Computed values

[PBE+D3(BJ)] WPF (space group No. 187), pressure: 2 GPa: theoretical energy band gap = 0.0 eV
[GGA-PBEsol] ZrTiTe4, sheet, +2.4% biaxial strain in its plane: E(ε) − E(0) = 7.800 meV/atom, mean in-plane stress (σxx + σyy)/2 (negative in compression) = 1.097 N/m
[revPBE] WVN2 (space group No. 156): V/N = 12 Å³/atom
[r2SCAN+D3(BJ)] TiSnS4 (space group Cm): distance from sulfur to the closest atom in its first coordination shell = 2.428 Å, distance from sulfur to the furthest atom in its first coordination sphere = 2.610 Å